Calculated properties

MnFeCo<sub>2</sub> (P4/mmm, No. 123), dilute Pt impurity by r²SCAN -> solution energy of Pt -0.87 eV, dissolution energy of platinum at saturation 0.35 eV, volume change per Pt solute atom 8.2 Å³
Co<sub>6</sub>Ge<sub>2</sub>Si (Amm2, No. 38), dilute Pt impurity by r²SCAN -> solution energy of Pt -0.29 eV, dissolution energy of platinum at saturation 0.54 eV, volume change per Pt solute atom 6.5 Å³